Formula  Symmetry  Case  Theory  Quadrupole coupling eQVzz/h of ¹¹⁵In [MHz]  Net spin on the atom (in its Voronoi cell) [electrons]
IGZO  P2/m, monoclinic  N replacing O neighboring Sn replacing Ga, Ga and Zn ordered in rows, charge +1, spin 1/2, on the O site with 2 Ga and 2 Zn at a mean 2.03 Å, about C1 symmetry, nucleus: In with 6 O at 2.13 to 2.25 Å, 3.31 Å from the atom with the most spin  DD-PBE0 on HSE06 geometries  161  -0.002